formula, symmetry, case, functional, remark, mean Fermi velocity [10⁵ m/s]
CuSn2, R-3m, on the lattice of AuSn2, rMS-RPBEl, doubtful, 9.283